{"compound": "TiV₃O₈", "space_group": "Cm", "method": "r²SCAN", "V–O nearest-neighbor distance [angstrom]": 1.66, "Ti–O nearest-neighbor distance [angstrom]": 1.77}
{"compound": "ordered SnSe₀.₇₅S₀.₂₅", "space_group": "Pm", "method": "r²SCAN+rVV10", "Sn–S nearest-neighbor distance [angstrom]": 2.62, "Sn–Se nearest-neighbor distance [angstrom]": 2.75}
{"compound": "M-type GdTaO₄", "method": "r²SCAN", "Ta–O nearest-neighbor distance [angstrom]": 1.86, "Gd–O nearest-neighbor distance [angstrom]": 2.33}
{"compound": "ZrTe2Br2", "space_group": "C2/m", "method": "r²SCAN+rVV10", "d_NN(Te–Te) [angstrom]": 2.70, "Zr–Br nearest-neighbor distance [angstrom]": 2.71}
{"compound": "USbTe", "space_group": "P4/nmm", "method": "r²SCAN+rVV10", "d_NN(Sb–Sb) [angstrom]": 3.05, "U–Te nearest-neighbor distance [angstrom]": 3.20}
{"compound": "PdSnS₄", "space_group": "C2/m", "method": "r²SCAN+rVV10", "Pd–S nearest-neighbor distance [angstrom]": 2.40, "Sn–S nearest-neighbor distance [angstrom]": 2.55}
{"compound": "Zn₄(P₂S₆)₃", "space_group": "C2/m", "method": "r²SCAN+rVV10", "P–S nearest-neighbor distance [angstrom]": 2.00, "Zn–S nearest-neighbor distance [angstrom]": 2.32}
{"compound": "GaP₃O₉", "space_group": "P2₁/c", "method": "r²SCAN", "P–O nearest-neighbor distance [angstrom]": 1.48, "Ga–O nearest-neighbor distance [angstrom]": 1.93}